First-principles data

compound	space group	case	theory	remark	result
α-Al$_{2}$O$_{3}$(0001) chlorinated to 5.1 terminal Cl and 5.1 bridging OH per nm²	-	C atom (in C4H10AlO; bonded to 3 H and C; 1.4 Å above the adsorbate-free surface's top heavy atom) of the adsorbed product of the step O-H* + AlMe2(OiPr) → O-AlMe(OiPr)* + CH4, surface coverage 0.73 nm⁻²	r²SCAN on r²SCAN+rVV10 geometries	the product may have lower forms	ground-state Bader charge of C 0.08 e; Bader charge on C in the core-hole state, including the charge of the hole -1.10 e; increase in the adsorbate's Bader electron population with the core hole (an overestimate of the charge transfer) 0.12
clean β-Si$_{3}$N$_{4}$(0001) surface	-	C atom (bonded to O and Mo, and to N of the surface; one of 2 alike) of intact adsorbed Mo(CO)6, surface coverage 0.67 nm⁻²	r²SCAN on r²SCAN+rVV10 geometries	the surface is metastable, as it has a lower form; at best metastable, as a reacted form is lower	ground-state Bader charge of C 0.94 e; CLS_max − CLS_min for C 1s over like atoms (initial state) 0.07 eV
amorphous HfO$_{2}$ surface at a coverage of 6.7 F atoms per nm²	-	C atom (bonded to H, 2 C and Hf; one of 5 alike) of intact adsorbed HfCp(NMe2)3, surface coverage 0.84 nm⁻²	r²SCAN on r²SCAN+rVV10 geometries	one small patch, and a learned potential made the glass; the surface is metastable, as it has a lower form	ground-state Bader charge of C -0.10 e; Bader charge on C in the core-hole state, including the charge of the hole -1.26 e; increase in the adsorbate's Bader electron population with the core hole (an overestimate of the charge transfer) 0.12; CLS_max − CLS_min for C 1s over like atoms (initial state) 0.13 eV
clean Cu(111) surface	-	C atom (in CH3; bonded to 3 H, and to Cu of the surface) of the adsorbed product of the step AlMe* → Al* + Me* (earlier: AlMe3 monomer dissociates at its bond to Me, then the fragment gives Me to the face), surface coverage 1.14 nm⁻²	r²SCAN on r²SCAN+rVV10 geometries	the product may have lower forms	ground-state Bader charge of C -0.30 e; Bader charge on C in the core-hole state, including the charge of the hole -1.15 e; increase in the adsorbate's Bader electron population with the core hole (an overestimate of the charge transfer) 0.73
Si(100)-(2×1):H,OH with one of each on every dimer and all OH along the same edge of the row	-	C atom (in a molecule with no bond to the surface; bonded to 3 H and Si; one of 3 alike) of intact adsorbed SiMe3(OEt), surface coverage 0.85 nm⁻²	r²SCAN on r²SCAN+rVV10 geometries	the surface is metastable, as it has a lower form	ground-state Bader charge of C -0.73 e; Bader charge on C in the core-hole state, including the charge of the hole -1.38 e; increase in the adsorbate's Bader electron population with the core hole (an overestimate of the charge transfer) 0.05; CLS_max − CLS_min for C 1s over like atoms (initial state) 0.39 eV
Mo$_{3}$Si	Pm$\bar{3}$n	V_Si–C complex, carbon with 6 Mo in its first coordination shell	DFT-r2SCAN	-	partial charge on carbon from Bader analysis -1.23 e; volume of the C atom's Bader basin 11.6 Å^3
clean Ge(100)-p(2×2) with buckled dimers	-	C atom (bonded to 3 F and C) of intact adsorbed CF3COOH, surface coverage 0.78 nm⁻²	r²SCAN on r²SCAN+rVV10 geometries	-	ground-state Bader charge of C 1.84 e
α-cristobalite SiO2(101) with 4.9 single silanols per nm²	-	C atom (in C4H12NO3Si; bonded to 2 H, N and C; one of 2 alike) of the adsorbed product of the step O-SiH2(NEt2)* + O3 → O-SiH(NEt2)(OOOH)* (earlier: SiH2(NEt2)2 binds at O-H and loses NEt2 as HNEt2), coverage 0.61 per nm²	r²SCAN on r²SCAN+rVV10 geometries	the product may have lower forms	ground-state Bader charge of C 0.33 e; Bader charge on C in the core-hole state, including the charge of the hole -0.76 e; increase in the adsorbate's Bader electron population with the core hole (an overestimate of the charge transfer) 0.08; CLS_max − CLS_min for C 1s over like atoms (initial state) 0.23 eV
clean Co(0001) surface	-	C atom (bonded to O and Ru, and to 3 Co of the surface; one of 2 alike) of intact adsorbed tricarbonyl(1,3-cyclohexadiene)ruthenium, surface coverage 1.19 nm⁻²	r²SCAN on r²SCAN+rVV10 geometries	-	ground-state Bader charge of C 0.44 e; Bader charge on C in the core-hole state, including the charge of the hole -0.24 e; ground-state spin moment localized on C -0.07 μ_B; μ$_{spin}$(C) with the core hole -0.12 μ_B; increase in the adsorbate's Bader electron population with the core hole (an overestimate of the charge transfer) 1.09; CLS_max − CLS_min for C 1s over like atoms (initial state) 0.10 eV
bare Mo(110)	-	C atom (bonded to 3 H and Zn) of intact adsorbed ZnMe2, coverage 0.89 per nm²	r²SCAN on r²SCAN+rVV10 geometries	at best metastable, as a reacted form is lower	ground-state Bader charge of C -0.39 e; Bader charge on C in the core-hole state, including the charge of the hole -1.21 e; increase in the adsorbate's Bader electron population with the core hole (an overestimate of the charge transfer) 0.56
surface-hydroxylated m-ZrO$_{2}$($\bar{1}$11) (4.5 OH_br/nm²)	-	C atom (bonded to 2 H, C and Ga; C-C 1.52 Å, C-Ga 2.03 Å) of intact adsorbed GaEt3, surface coverage 0.75 nm⁻²	r²SCAN on r²SCAN+rVV10 geometries	a bond of the surface opens	ground-state Bader charge of C -0.23 e; Bader charge on C in the core-hole state, including the charge of the hole -1.14 e; increase in the adsorbate's Bader electron population with the core hole (an overestimate of the charge transfer) 0.15
amorphous Ta$_{2}$O$_{5}$ surface at a coverage of 4.7 OH per nm²	-	C atom (in C3H8AlO2; bonded to 3 H and C; one of 2 alike) of the adsorbed product of the step O-AlMe(OiPr)* + H2O → O-Al(OH)(OiPr)* + CH4 (earlier: AlMe2(OiPr) monomer binds at O-H and loses Me as CH4), surface coverage 0.79 nm⁻²	r²SCAN on r²SCAN+rVV10 geometries	one small patch, and a learned potential made the glass; the surface is metastable, as it has a lower form; the product may have lower forms	ground-state Bader charge of C 0.01 e; Bader charge on C in the core-hole state, including the charge of the hole -1.10 e; increase in the adsorbate's Bader electron population with the core hole (an overestimate of the charge transfer) 0.06; CLS_max − CLS_min for C 1s over like atoms (initial state) 0.07 eV
clean anatase-TiO$_{2}$(101) slab	-	C atom (bonded to H and 2 C) of intact adsorbed hexafluoroacetylacetone (enol), surface coverage 0.86 nm⁻²	r²SCAN on r²SCAN+rVV10 geometries	at best metastable, as a reacted form is lower	ground-state Bader charge of C 0.19 e; Bader charge on C in the core-hole state, including the charge of the hole -1.19 e; increase in the adsorbate's Bader electron population with the core hole (an overestimate of the charge transfer) 0.26
clean Ru(0001) surface	-	C atom (bonded to H, 2 C and Co; C-C 1.42 to 1.43 Å, C-Co 2.09 Å; one of 5 alike) of intact adsorbed CoCp2, surface coverage 0.99 nm⁻²	r²SCAN on r²SCAN+rVV10 geometries	may be in another magnetic state	ground-state Bader charge of C -0.12 e; CLS_max − CLS_min for C 1s over like atoms (initial state) 0.05 eV
(2×2)-O_fcc/Pt(111) at θ_O = 0.25	-	C atom (in C3H9Si; bonded to 3 H and Si; one of 3 alike) of reacted SiMe3Cl (split into C3H9Si (on O) and Cl (on Pt)), surface coverage 0.94 nm⁻²	r²SCAN on r²SCAN+rVV10 geometries	other products may be lower	ground-state Bader charge of C -0.82 e; Bader charge on C in the core-hole state, including the charge of the hole -1.42 e; increase in the adsorbate's Bader electron population with the core hole (an overestimate of the charge transfer) 0.30; CLS_max − CLS_min for C 1s over like atoms (initial state) 0.09 eV
4H-SiC	P63mc	S on C's site next to interstitial H, 4H polytype, charge +1, on the C site with 4 Si at 1.89 Å	DFT-r2SCAN	-	mean Bader charge on 3 C atoms at 3.7 Å from the defect centre -2.73 e; net Bader charge of one silicon atom located 4.3 Å from the centre of the defect 2.73 e; net Bader charge of one carbon atom located 4.8 Å from the centre of the defect -2.73 e; net Bader charge of one carbon atom located 4.9 Å from the centre of the defect -2.73 e
clean Ta(110) surface	-	C atom (bonded to O and Mo, and to 3 Ta of the surface; one of 4 alike) of intact adsorbed Mo(CO)6, surface coverage 0.81 nm⁻²	r²SCAN on r²SCAN+rVV10 geometries	-	ground-state Bader charge of C -0.47 e; Bader charge on C in the core-hole state, including the charge of the hole -0.83 e; increase in the adsorbate's Bader electron population with the core hole (an overestimate of the charge transfer) 0.98
clean Ir(111) surface	-	C atom (in C2CoNO3; bonded to O and Co) of reacted Co(CO)3(NO) (split into C2CoNO3 (on Ir) and CO (on Ir)), surface coverage 0.98 nm⁻²	r²SCAN on r²SCAN+rVV10 geometries	other products may be lower	ground-state Bader charge of C 1.00 e; Bader charge on C in the core-hole state, including the charge of the hole 0.37 e; increase in the adsorbate's Bader electron population with the core hole (an overestimate of the charge transfer) 0.96
fluorinated (111) surface of cubic bixbyite In$_{2}$O$_{3}$ with 3.4 bridging F atoms per nm²	-	C atom (in C5H7O2; bonded to O and 2 C; one of 2 alike) of reacted acetylacetone (enol) (split into C5H7O2 (on In) and H (on O)), surface coverage 0.56 nm⁻²	r²SCAN on r²SCAN+rVV10 geometries	other products may be lower	ground-state Bader charge of C 0.72 e; Bader charge on C in the core-hole state, including the charge of the hole -0.37 e; increase in the adsorbate's Bader electron population with the core hole (an overestimate of the charge transfer) 0.20; CLS_max − CLS_min for C 1s over like atoms (initial state) 0.08 eV
bare GaN(10-10)	-	C atom (bonded to 3 H and Al; one of 2 alike) of intact adsorbed AlMe2Cl, coverage 1.01 per nm²	r²SCAN on r²SCAN+rVV10 geometries	at best metastable, as a reacted form is lower	ground-state Bader charge of C -0.76 e; Bader charge on C in the core-hole state, including the charge of the hole -1.39 e; increase in the adsorbate's Bader electron population with the core hole (an overestimate of the charge transfer) 0.12
Cu$_{2}$O(111) (clean surface)	-	C atom (in C11H19O2; bonded to O and 2 C; one of 2 alike) of reacted 2,2,6,6-tetramethyl-3,5-heptanedione (enol) (split into C11H19O2 (on Cu) and H (on O)), surface coverage 0.81 nm⁻²	r²SCAN on r²SCAN+rVV10 geometries	another termination may be more stable; the surface is metastable, as it has a lower form; includes a rearrangement of the slab; other products may be lower	ground-state Bader charge of C 0.75 e; CLS_max − CLS_min for C 1s over like atoms (initial state) 0.08 eV
hydroxylated wurtzite ZnO(10-10), with 3.0 terminal OH, 3.0 bridging OH and 3.0 H2O per nm²	-	C atom (in CHO2; bonded to H and 2 O) of reacted HCOOH (split into CHO2 (on Zn) and H (on O)), coverage 0.75 per nm²	r²SCAN on r²SCAN+rVV10 geometries	other products may be lower; less sure, as electrons probably drifted into a level that the hole pulls down	Bader charge on C in the core-hole state, including the charge of the hole 0.49 e; increase in the adsorbate's Bader electron population with the core hole (an overestimate of the charge transfer) 0.35
AlN(0001) with 0.75 F per top-layer Al atom	-	C atom (bonded to 3 H and N; C-N 1.49 Å) of intact adsorbed HNMe2, surface coverage 1.00 nm⁻²	r²SCAN on r²SCAN+rVV10 geometries	the slab has an unscreened polarization field; a bond of the surface opens	ground-state Bader charge of C 0.27 e; Bader charge on C in the core-hole state, including the charge of the hole -0.82 e; increase in the adsorbate's Bader electron population with the core hole (an overestimate of the charge transfer) 0.15
Si0.5Ge0.5(100), with OH on each dimer's Si and H on its Ge, on alternate sides of the row	-	C atom (in C4F6; bonded to 2 F and C, and to Si of the surface) of reacted hexafluorobutadiene (inserted into a surface Ge-Si bond), coverage 0.82 per nm²	r²SCAN on r²SCAN+rVV10 geometries	one random arrangement of the alloy; other products may be lower	ground-state Bader charge of C 0.58 e; Bader charge on C in the core-hole state, including the charge of the hole 0.01 e; increase in the adsorbate's Bader electron population with the core hole (an overestimate of the charge transfer) 0.40
TiN(100) (clean surface)	-	C atom (bonded to 3 H and C; one of 4 alike) of intact adsorbed Si(OEt)4, surface coverage 0.86 nm⁻²	r²SCAN on r²SCAN+rVV10 geometries	the hole is probably overscreened in this small cell	Bader charge on C in the core-hole state, including the charge of the hole -1.15 e; increase in the adsorbate's Bader electron population with the core hole (an overestimate of the charge transfer) 0.60
OH-terminated β-Ga$_{2}$O$_{3}$(010) with 5.8 terminal and 5.8 bridging hydroxyls per nm²	-	C atom (in C5H7O2; bonded to O and 2 C; one of 2 alike) of reacted acetylacetone (enol) (split into C5H7O2 (on Ga) and H (on O)), surface coverage 0.73 nm⁻²	r²SCAN on r²SCAN+rVV10 geometries	other products may be lower	ground-state Bader charge of C 0.84 e; Bader charge on C in the core-hole state, including the charge of the hole -0.36 e; increase in the adsorbate's Bader electron population with the core hole (an overestimate of the charge transfer) 0.19; CLS_max − CLS_min for C 1s over like atoms (initial state) 0.07 eV
added carbon atom in amorphous Ru$_{80}$P$_{20}$	-	single cell, most stable site, Ru neighbors at 2.00, 2.01, 2.02, 2.08, 2.10, 2.24 Å	DFT-r2SCAN	a learned potential made the glass	AIM charge of C -0.81 e; C partial volume (approx.) 5.9 Å^3; displacement of the most displaced host atom (Ru) 0.23 Å
bare Pd(111)	-	C atom (bonded to O and 2 C, and to Pd of the surface; C-O 1.33 Å, C-C 1.47 to 1.53 Å, C-surface Pd 2.12 Å) of intact adsorbed hexafluoroacetylacetone (enol), coverage 0.95 per nm²	r²SCAN on r²SCAN+rVV10 geometries	-	ground-state Bader charge of C 0.70 e; Bader charge on C in the core-hole state, including the charge of the hole -0.38 e; increase in the adsorbate's Bader electron population with the core hole (an overestimate of the charge transfer) 0.92
InP(110) (clean surface)	-	C atom (bonded to H and 2 C) of intact adsorbed hexafluoroacetylacetone (enol), surface coverage 0.68 nm⁻²	r²SCAN on r²SCAN+rVV10 geometries	-	ground-state Bader charge of C 0.13 e; Bader charge on C in the core-hole state, including the charge of the hole -1.20 e; increase in the adsorbate's Bader electron population with the core hole (an overestimate of the charge transfer) 0.34
clean Al(111) surface	-	C atom (bonded to O and Co; one of 2 alike) of intact adsorbed CoCp(CO)2, surface coverage 0.91 nm⁻²	r²SCAN on r²SCAN+rVV10 geometries	partly dissociated, with a bond stretched by over 18%	ground-state Bader charge of C 0.88 e; Bader charge on C in the core-hole state, including the charge of the hole 0.22 e; increase in the adsorbate's Bader electron population with the core hole (an overestimate of the charge transfer) 0.85